First-principles data

compound, case, theory, remark, Bader charge on the adsorbate (net) [e], work-function difference between the surface with and without the adsorbate [eV], highest unscaled harmonic adsorbate frequency ω_max [cm^-1]
Ti(CH3)Cl3 adsorbed on Si-terminated C54-TiSi2(111) precovered with 10.3 Cl per nm², 1.36 nm² cell, rev-vdW-DF2, the surface itself rearranges; the layer rearranges into a lower form than its reference; it may split as it lands; the layer has a lower arrangement that the search missed; may include a further rebuilding of the surface, 0.01, -0.15, 3024